DFT results

Within r²SCAN+U, LaCrPO6 [Cc] (remark: the magnetic order is undecided) is found to have a net magnetization of 0.22 μB per atom.